Calculated properties

[DD-PBE0 on HSE06 geometries] 4H-SiC in P63mc, Al on Si's site next to Mg on Si's site, 4H polytype, charge -1, spin 1, on the hexagonal site of Si and the quasi-cubic site of Si, about Cs symmetry, nucleus: Mg with 4 C at 2.06 to 2.15 Å, part of the defect, 2.13 Å from the atom with the most spin: quadrupole coupling eQVzz/h of ²⁵Mg = -12.8 MHz, net spin on the atom (in its Voronoi cell) = 0.107 electrons
[PBEsol on HSE06 geometries] polar orthorhombic HfO2 in Pca2_1, #29, (Mg(Hf) + Si(Hf)) complex, charge -1, spin 1/2, about C1 symmetry, nucleus: Mg with 6 O at 2.03 to 2.40 Å, part of the defect, 2.84 Å from the atom with the most spin (remark: this charge is never the stable one; the electron may be partly the host's own): quadrupole coupling eQVzz/h of ²⁵Mg = -5.59 MHz, net spin on the atom (in its Voronoi cell) = 0.000 electrons